Simulation summary

| crystal | space group | method | volume per atom [Å3/atom] |
|---|---|---|---|
| Na2GaF5 | P4/mmm | HISS | 15 |